With SevenNet-0 (machine-learned potential), we obtain for WZnGa₂ [I4̄m2] an atomic volume of 15 Å³/atom. With WC, we obtain for Ti5Co4Al [P4/mmm] (-1% biaxial strain in the (110) plane) (remark: doubtful) a net magnetic moment μ of 0.2 Bohr magnetons per atom. With PBEsol, we obtain for LaCu₂Ga₂ [P4/nmm] a B_0 of 96 GPa. Calculations on GeSb₄Se₇ [P3̄m1] (+0.5% uniaxial strain along [1-100]) with HSE06 yield a computed band-gap energy of 0.4 eV. With optPBE-vdW, we obtain for Ti₃Ru₂Mg₃ [P6̄2m] an atomic volume of 18 Å³/atom. Calculations on AlGaPbBr₆ [R3] with HSE06+D3(BJ) yield a computed band-gap energy of 3.6 eV. With r2SCAN+rVV10, we obtain for C₁₀H₂₂MnN₄O₁₆P₄ [P1̄] (at 5 GPa) a maximum distance from P to its first-shell neighbors of 1.570 angstrom and a relative change in volume ΔV/V_0 of -12.59 %. Calculations on ε1-Cu3Ge [Pmmn] (-1% uniaxial strain along [100]) with r2SCAN yield an average DOS within approximately ±0.2 eV of the Fermi level of 0.264 states/eV per atom, an energy relative to the unstrained structure of 0.706 meV atom⁻¹ and an applied uniaxial stress (σ > 0 for tension) of -1.634 GPa.